Crystal & Space group & Case & Method & Remark & Result & experimental value \\
\hline
GeSi2O6 & C2 & +1% uniaxial strain along [100] & PBE & without LO-TO splitting & highest Γ-point phonon frequency 1084 1/cm & - \\
SrCa2F6 & P-3m1, trigonal & - & r2SCAN & - & volume per atom 14 A^3/atom & - \\
4Hb-TaSe2 & P6_3/mmc, hexagonal & biaxial ε∥ = -2.4%, (0001) plane & PBE+D3(BJ) & - & DOS near EF (about ±0.4 eV) 0.503 states/eV per atom; elastic strain energy 15.16 meV atom⁻¹; average in-plane stress (σxx + σyy)/2 (tensile > 0) -5.047 GPa & - \\
Zn6STe5 & Cm, monoclinic & - & PW91 & doubtful: it includes the strain energy of another functional's geometry & formation energy per atom -0.5 eV atom⁻¹ & - \\
ordered Sn0.25Si0.75 & P-4m2, tetragonal & +2% equibiaxial strain in (110), other strain components zero & PBEsol & without LO-TO splitting & highest Γ-point phonon frequency 431 1/cm & - \\
Sr2NbZrO6 & I4/m & - & optB88-vdW & - & DOS near EF (about ±0.2 eV) 0.235 states/eV per atom & - \\
Ga5InN6 & P3m1, trigonal & - & PBE+D3 & - & electron band mass 0.14 m0 & - \\
ordered Mg0.5Zn0.5Se & R3m, rhombohedral & - & PBEsol & - & low-frequency dielectric constant 9 & - \\
RbSn2As3O12 & R-3, rhombohedral & using the RbSn2P3O12 cell parameters & r2SCAN & - & mean NN distance 1.782 Å; mean bond length between the As site and its 4 nearest neighbours 1.682 Å & - \\
Mn6IrNi & P4/mmm & - & PBE & doubtful: it includes the strain energy of another functional's geometry & formation energy per atom 0.0 eV atom⁻¹ & - \\
TiSn & P-3m1 & - & r2SCAN+rVV10 & - & DOS near EF (about ±0.2 eV) 0.792 states/eV per atom; average electron speed at the Fermi level 3.075 10⁵ m/s; spin polarization near EF -24.51 %; maximum site-projected spin moment 1.079 μB & - \\
In3Se2S & - & two-dimensional crystal & PBEsol & doubtful & valence band maximum below the vacuum level 6.2 eV & - \\
CrO & P4_2/mmc, tetragonal & biaxial ε∥ = +0.8%, (001) plane & SCAN & - & computed band-gap energy 1.6 eV & - \\
Na2Ti2Sb2O & I4/mmm, tetragonal & biaxial ε∥ = +2.4%, (110) plane & LDA & - & DOS near EF (about ±0.2 eV) 0.553 states/eV per atom; maximum site-projected spin moment 0.000 μB & - \\
gamma-CuBr & F-43m & - & PBE+D3 & - & K0 52 GPa & bulk modulus = 38.7 GPa \\
ZrMoN2 & P-6 & - & PBEsol & - & volume per atom 11 A^3/atom & - \\